Calculated properties

Compound  Space group  System  lab value  Theory  Remark  Result
monoclinic O2Zr(001) slab  P21/c  10.6 Å thick layer  O2Zr (monoclinic, P21/c): mean surface energy = 1.9 J/m² (surface enthalpy, derived from experimental data)  GGA-PBEsol  doubtful: it includes the strain energy of another functional's geometry  E_surf 1.84 J/m2
cubic OSe3Zn4  P-43m  -  -  PET-MAD-S 1.6 (machine-learned potential)  -  mixing energy relative to ZnSe and ZnO in the F-43m structure 124.2 meV atom⁻¹
face-centered cubic Cu  -  Li_{Cu} center, 1-in-27 replacement  -  PET-MAD-S 1.6 (machine-learned potential)  -  substitution energy E_sub -0.17 eV
tetragonal AlO4P  I-4  neutral Va_{Al} center, (001)-oriented, in-plane biaxial strain of -1%, supercell size 30 atoms  -  GGA-PBEsol  -  M_tot per cell 3 μB; maximum local spin moment 0.415 μB
rhombohedral Bi2FeO6Sc  R3  Sn_{Bi} center (site 2 of 2), 1-in-6 replacement  -  GGA-PBEsol  -  lattice parameter a 5.589 angstrom; length of lattice vector c 14.17 angstrom; mean dopant–neighbour distance over the 6 closest atoms 2.140 angstrom; relative change in volume per atom -1.240 %
monoclinic Cl2CsK  C2/m  -  -  GGA-PBE  doubtful: it includes the strain energy of another functional's geometry  mixing energy relative to KCl and CsCl in the Pm-3m structure 27.78 meV atom⁻¹
hexagonal Al7Mg  P-6m2  -  -  MEAM (force field)  -  V/N 17.4 Å³/atom
monoclinic MgO2Zn(010) slab  Cm  4.9 Å thick layer  Mg0.5Zn0.5O (alloy): band gap = 4.5 eV (film)  GGA-PBEsol  -  calculated E_gap 2.14 eV
monoclinic LaNb2O8Y  C2  neutral Va_{O} center (site 3 of 4), 24-atom simulation cell, with respect to the elemental phases  -  SevenNet-0 (machine-learned potential)  -  ΔEf 6.01 eV
rock-salt PSc(110) slab  Fm-3m  9.3 Å thick layer  -  r2SCAN meta-GGA  doubtful: it includes the strain energy of another functional's geometry  E_surf 1.71 J/m2
tetragonal CoNi2RuSi8  P4/mmm  Al_{Ni} center, 1-in-4 replacement  -  GGA-PBE  -  lattice parameter a 5.563 angstrom; length of lattice vector c 5.484 angstrom; mean dopant–neighbour distance over the 8 closest atoms 2.570 angstrom; relative change in volume per atom 3.414 %
cubic CoPd3(111) slab  Pm-3m  8.9 Å thick layer  -  LDA (VWN)  doubtful: it includes the strain energy of another functional's geometry  E_surf 1.95 J/m2
In3Ga3Sb5As  Cm  -  -  GGA-PBEsol  -  ΔHf -0.11 eV atom⁻¹
cubic Cu2Ni(110) slab  Fm-3m  9.4 Å thick layer  -  r2SCAN meta-GGA  -  average nearest-neighbour interatomic distance 2.324 angstrom; geometric slab thickness excluding atomic radii 7.810 angstrom; closest atom–atom distance 2.303 angstrom
Cu2ClI  Pmc21  -  -  GGA-PBE  -  ΔHf -0.30 eV atom⁻¹
B1 MgS(110) slab  -  9.2 Å thick layer  -  PBEsol+D3(BJ)  doubtful: it includes the strain energy of another functional's geometry  E_surf 1.49 J/m2